Computed values

We ran r2SCAN on AlTiRh2 (space group I4/mmm) and found that its ε′(633 nm) is 11 and its imaginary dielectric function ε2(633 nm) is 21.
We ran r2SCAN on TiPd8In2 (space group C2/m) and found that its ε′(633 nm) is -12 and its imaginary dielectric function ε2(633 nm) is 32.
We ran r2SCAN on Pt2PdP (space group Cmcm) and found that its ε′(633 nm) is -1.1 and its imaginary dielectric function ε2(633 nm) is 23.
We ran r2SCAN on Pt2La2Sr (space group P4/mbm) and found that its ε′(633 nm) is -4.8 and its imaginary dielectric function ε2(633 nm) is 12.
We ran r2SCAN on Sc2MnPdC (space group P4/mmm) and found that its ε′(633 nm) is 0.51 and its imaginary dielectric function ε2(633 nm) is 9.7.
We ran r2SCAN on Y2PtGe (space group P21/m) and found that its ε′(633 nm) is 1.8 and its imaginary dielectric function ε2(633 nm) is 19.
When EuAuCd (space group Pnma) is calculated with r2SCAN, the ε′(633 nm) is -7.2 and the imaginary dielectric function ε2(633 nm) is 14.
When GaRh4Ca2As3 (space group P-4m2) is calculated with r2SCAN, the ε′(633 nm) is -5.4 and the imaginary dielectric function ε2(633 nm) is 14.